DFT results

We ran HSE06 hybrid DFT on molybdenum(VI) oxide (P-421m, tetragonal) and found that its strong-absorption edge at α = 10 × 10⁴ cm⁻¹ is 3.542 eV, its 589 nm reflectivity is 19.56 %, its index of refraction at 589 nm is 2.586, its k at 589 nm is 0.000, its index of refraction at 193 nm is 1.287 and its k at 193 nm is 1.659. In experiments on MoO3 (Pnma), the refractive index is 2.3.

When Sr3GeH2 (Cmcm) is calculated with DFT (PBEsol), the modulus of rigidity (Hill average) is 19.31 GPa, the E_VRH is 47.67 GPa, the νH is 0.235, the isotropic aggregate VP is 3.832 km s⁻¹ and the shear sound speed (polycrystalline) is 2.256 km s⁻¹.

We ran PET-OMat-S (machine-learned potential) on HfTiN2 (Pmmn, orthorhombic) (remark: without LO-TO splitting) and found that its ω_max(Γ) is 556 1/cm.

We ran WC on NbMo7 (P4/mmm) (at 20 GPa) and found that its electronic DOS in a window of about ±0.2 eV centered on the Fermi energy is 0.525 states/eV per atom.

We ran r2SCAN meta-GGA on pyrochlore bismuth iridate and found that its 589 nm reflectivity is 10.77 %, its index of refraction at 589 nm is 1.892, its index of refraction at 193 nm is 1.777 and its k at 193 nm is 1.925.

When C6H3F3 (C2/c) (at 1.5 GPa) is calculated with DFT-LDA, the effective mass of electrons is 2.99 m₀.

We ran DFT-LDA on carbon diselenide (Pa-3, cubic) (remark: doubtful: it includes the strain energy of another functional's geometry) and found that its ΔE relative to P42/mnm is -16.36 meV/atom.

We ran DFT (PBEsol) on Rh5Ni2 (I4/mmm) (at 2 GPa) and found that its electronic DOS in a window of about ±0.2 eV centered on the Fermi energy is 1.571 states/eV per atom, its spin polarisation near the Fermi level is -8.70 % and its maximum site-projected spin moment is 0.237 Bohr magnetons.